First-principles data

- CCHCHCCHCO* → CHCCHCHC* + CO* on Ir(111): harmonic transition-state theory on rev-vdW-DF2 (remark: this method missed its lab check on barriers) log10 of the forward rate constant in s⁻¹ at 200 °C 8.8, log10 of the forward rate constant in s⁻¹ at 300 °C 9.7, log10 of the forward rate constant in s⁻¹ at 400 °C 10.3, common logarithm of the rate constant of the back reaction in s⁻¹ per site, at 300 °C and unit coverages 0.4
- the reaction BH2OH* → BH2* + OH* on Mo(110): harmonic transition-state theory on rev-vdW-DF2 (remark: this method missed its lab check on barriers) log10 of the forward rate constant in s⁻¹ at 200 °C 6.1, log10 of the forward rate constant in s⁻¹ at 300 °C 7.4, log10 of the forward rate constant in s⁻¹ at 400 °C 8.3, common logarithm of the rate constant of the back reaction in s⁻¹ per site, at 300 °C and unit coverages 3.9, log10 of the reactive sticking coefficient at 300 °C 0.0
- the reaction cyclo[CH2CH2CH2CHCHCH]* → chd* + H* on Si-terminated tetragonal WSi2(112), chd: 1,3-cyclohexadiene: harmonic transition-state theory on optB88-vdW//rev-vdW-DF2 (remark: the same calculation in rev-vdW-DF2 missed its lab check on barriers; the barrier may be too low, as DFT didn't follow the whole path) log10 of the forward rate constant in s⁻¹ at 200 °C 5.4, log10 of the forward rate constant in s⁻¹ at 300 °C 6.6, log10 of the forward rate constant in s⁻¹ at 400 °C 7.5, common logarithm of the rate constant of the back reaction in s⁻¹ per site, at 300 °C and unit coverages 2.8
- dissociation of adsorbed CH3CHOH into adsorbed CH3CHO and H on Rh(111): harmonic transition-state theory on RPBE//rev-vdW-DF2 log10 of the forward rate constant in s⁻¹ at 200 °C 6.8, log10 of the forward rate constant in s⁻¹ at 300 °C 7.9, log10 of the forward rate constant in s⁻¹ at 400 °C 8.7, common logarithm of the rate constant of the back reaction in s⁻¹ per site, at 300 °C and unit coverages 5.9
- reaction Ru(Me-amd)2(CO)2* + O* → Ru(CH3NC(CH3)NCH2)(Me-amd)(CO)2* + OH* on Ru(10-11), Me-amd: N,N'-dimethylacetamidinate: harmonic transition-state theory on r²SCAN+rVV10//rev-vdW-DF2 (remark: the same calculation in rev-vdW-DF2 missed its lab check on barriers; a lower path, on which other bonds change too, may exist) log10 of the forward rate constant in s⁻¹ at 200 °C, per site at unit coverages -2.3, log10 of the forward rate constant in s⁻¹ at 300 °C, per site at unit coverages 0.2, log10 of the forward rate constant in s⁻¹ at 400 °C, per site at unit coverages 2.0, common logarithm of the rate constant of the back reaction in s⁻¹ per site, at 300 °C and unit coverages -0.2
- the reaction BHOC(CF3)(CHC(CF3)(O))* → hfac* + BH* on Cu(111), hfac: hexafluoroacetylacetonate: harmonic transition-state theory on rev-vdW-DF2 (remark: this method missed its lab check on barriers) log10 of the forward rate constant in s⁻¹ at 200 °C 1.6, log10 of the forward rate constant in s⁻¹ at 300 °C 3.8, log10 of the forward rate constant in s⁻¹ at 400 °C 5.3, common logarithm of the rate constant of the back reaction in s⁻¹ per site, at 300 °C and unit coverages 9.9
- reaction Co(CO)3(NO)* → Co(CO)3* + NO* on Co/Si-terminated CoSi(100) precovered with 6.8 Cl per nm², cell cross-section 1.17 nm^2: harmonic transition-state theory on rev-vdW-DF2 (remark: this method missed its lab check on clean surfaces' barriers; the surface itself rearranges; a bond is so stretched that an adsorbate may be little more than its pieces; the layer rearranges into a higher form than its reference, and a lower one may exist; may be too fast, as any rise to the separated fragments isn't counted) log10 of the forward rate constant in s⁻¹ at 200 °C -0.9, log10 of the forward rate constant in s⁻¹ at 300 °C 1.5, log10 of the forward rate constant in s⁻¹ at 400 °C 3.2
- dissociation of adsorbed RuO2 into adsorbed RuO and adsorbed O on the Ru/Si-terminated (110) surface of CsCl-type RuSi: harmonic transition-state theory on optB88-vdW//rev-vdW-DF2 (remark: the same calculation in rev-vdW-DF2 missed its lab check on barriers; the surface itself rearranges; the barrier may be too low, as DFT didn't follow the whole path; the barrier may be far too high, as the path may not begin at the reactant's lowest pose) log10 of the forward rate constant in s⁻¹ at 200 °C -6.1, log10 of the forward rate constant in s⁻¹ at 300 °C -2.7, log10 of the forward rate constant in s⁻¹ at 400 °C -0.3
- SiI3CH2CHCH2(ads) → SiI2CH2CHCH2(ads) + I(ads) on NiSi(111) with mixed Ni/Si termination: harmonic transition-state theory on optB88-vdW//rev-vdW-DF2 (remark: the same calculation in rev-vdW-DF2 missed its lab check on barriers) log10 of the forward rate constant in s⁻¹ at 200 °C 8.4, log10 of the forward rate constant in s⁻¹ at 300 °C 9.1, log10 of the forward rate constant in s⁻¹ at 400 °C 9.7, common logarithm of the rate constant of the back reaction in s⁻¹ per site, at 300 °C and unit coverages -5.5, log10 of the reactive sticking coefficient at 300 °C 0.0
- the reaction AlH3Cl* + RuCl3* → RuHCl3* + AlH2Cl* on Al-terminated RuAl(100): harmonic transition-state theory on r²SCAN+rVV10//rev-vdW-DF2 (remark: the same calculation in rev-vdW-DF2 missed its lab check on barriers; a bond is so stretched that an adsorbate may be little more than its pieces; the barrier may be far too high, as the path may not begin at the reactant's lowest pose; no saddle was found on the path) log10 of the forward rate constant in s⁻¹ at 200 °C, per site at unit coverages 4.6, log10 of the forward rate constant in s⁻¹ at 300 °C, per site at unit coverages 6.3, log10 of the forward rate constant in s⁻¹ at 400 °C, per site at unit coverages 7.5
- the reaction MoNF4* + H* → MoNF3* + HF* on Mo/N-terminated β-Mo2N(001): harmonic transition-state theory on r²SCAN+rVV10//rev-vdW-DF2 (remark: the same calculation in rev-vdW-DF2 missed its lab check on barriers) log10 of the forward rate constant in s⁻¹ at 200 °C, per site at unit coverages -4.2, log10 of the forward rate constant in s⁻¹ at 300 °C, per site at unit coverages -1.0, log10 of the forward rate constant in s⁻¹ at 400 °C, per site at unit coverages 1.2, common logarithm of the rate constant of the back reaction in s⁻¹ per site, at 300 °C and unit coverages 7.2
- *SiF2 → *SiF + *F on TaSi2(10-12) (Si-terminated): harmonic transition-state theory on r²SCAN+rVV10//rev-vdW-DF2 (remark: the same calculation in rev-vdW-DF2 missed its lab check on barriers; the surface itself rearranges) log10 of the forward rate constant in s⁻¹ at 200 °C 6.8, log10 of the forward rate constant in s⁻¹ at 300 °C 7.7, log10 of the forward rate constant in s⁻¹ at 400 °C 8.3, common logarithm of the rate constant of the back reaction in s⁻¹ per site, at 300 °C and unit coverages 7.1, log10 of the reactive sticking coefficient at 300 °C 0.0